Calculated properties

Tb7RhI12 (space group R-3); r²SCAN+rVV10; enthalpy of formation: -1.47 eV atom⁻¹
Hf2Co2Ir2InGa (space group P-4m2); r²SCAN; enthalpy of formation: -0.63 eV atom⁻¹
CaPtSn (space group Pnma); r²SCAN; enthalpy of formation: -1.00 eV atom⁻¹
Co2RuTa4Se12 (space group C2/m); r²SCAN+rVV10; enthalpy of formation: -0.71 eV atom⁻¹
Pd2Pt8Zn (space group C2/m); r²SCAN; enthalpy of formation: -0.16 eV atom⁻¹
SrAu2Bi (space group Fm-3m); r²SCAN+rVV10; enthalpy of formation: -0.50 eV atom⁻¹
Gd2O2(SO4) (space group C2/c); r²SCAN; enthalpy of formation: -2.90 eV atom⁻¹
K3Ce2PuTe6 (space group C2/m); r²SCAN+rVV10; enthalpy of formation: -1.60 eV atom⁻¹
Rh2HfGe (space group Cmcm); r²SCAN; enthalpy of formation: -0.86 eV atom⁻¹
La2In8Sn (space group P4/mmm); r²SCAN; enthalpy of formation: -0.36 eV atom⁻¹
BiRhGeO6 (space group P-31c); r²SCAN; enthalpy of formation: -1.24 eV atom⁻¹
MnCl6F2 (space group C2/m); r²SCAN+rVV10; enthalpy of formation: -1.07 eV atom⁻¹
LiCaGe2 (space group Pnma); r²SCAN; enthalpy of formation: -0.58 eV atom⁻¹
La3Cu2AmO8 (space group P4mm); r²SCAN+U; enthalpy of formation: -2.87 eV atom⁻¹
MgZnTe2 (space group Pmn21); r²SCAN+rVV10; enthalpy of formation: -0.76 eV atom⁻¹
Ba5P5Br3 (space group C2/m); r²SCAN+rVV10; enthalpy of formation: -1.65 eV atom⁻¹